At the r²SCAN+rVV10 level, a gain peak (mostly the bend of CH bonded to two C and Ru; the higher in wavenumber of 2 such) in the infrared difference spectrum (after less before, reacting groups only, field normal to the surface, 20 cm-1 line width) of the step O-H* + Ru(EtCp)(dmpd) → O-Ru(EtCp)* + Hdmpd (dmpd = 2,4-dimethylpentadienyl) on hydroxylated α-cristobalite SiO2(101) (single silanols, 4.9 OH/nm²) (A_cell = 1.6 nm²) (remark: not checked against measurements; the product may have lower forms) shows an IR intensity gain per cell, expressed as a single line of equal peak height of 2.5 km/mol.

At the r²SCAN+rVV10 level, a gain peak (mostly the scissor of NH2 bonded to Si; the lower in wavenumber of 2 such) in the infrared difference spectrum (after less before, reacting groups only, field normal to the surface, 20 cm-1 line width) of the step N-MoF5* + NH3 → N-MoF4(NH2)* + HF (earlier: MoF6 binds at N-H and loses F as HF; one surface proton had also moved) on (0001)-oriented β-Si3N4 with 6.0 NH2 and 6.0 NH surface species per nm² (A_cell = 1.5 nm²) (remark: not checked against measurements; the product may have lower forms) shows an IR intensity gain per cell, expressed as a single line of equal peak height of 17 km/mol.